* BaHfWO6 (P-1): DFT (r2SCAN) average volume per atom 16.2 Å^3/atom
* VBaC (P4/nmm, tetragonal): DFT (r2SCAN) (remark: the magnetic order is undecided) max. atomic moment 0.21 μ_B, saturation magnetisation μ_0M_s 0.00 T, absolute value of the spin polarization at E<sub>F</sub> 0.00 %, energy advantage of parallel spin alignment over the best alternative arrangement 0.0 meV per magnetic atom
* Y2BeAl2O7 (P-421m): DFT (r2SCAN) average volume per atom 11.5 Å^3/atom
* Y4MnFe3O12 (P21/c, #14): DFT (r2SCAN) formation enthalpy -2.86 eV per atom
* Ta<sub>4</sub>TiSe<sub>2</sub>S<sub>6</sub> (P6<sub>3</sub>/mmc, hexagonal), double counting: fixed, bands: pbesol, kelvin: 300: PBEsol+DMFT at 300 K with a fixed double counting magnetic-ion share of the DMFT DOS at the gap edge where that share is smaller (0 if gapless or if a wide band sets the gap) 0.00 %
* Ni<sub>2</sub>Sb<sub>2</sub>Se<sub>5</sub> (Cmc2<sub>1</sub>, orthorhombic): r²SCAN+rVV10 average volume per atom 21.6 Å^3/atom
* GaFeNiZnO<sub>5</sub> (P-1, triclinic): r²SCAN+U shear modulus of elasticity 80 GPa, Young's modulus (Y) 208 GPa
* Zn<sub>2</sub>HfMg (P3, trigonal): DFT (r2SCAN) formation enthalpy -0.14 eV per atom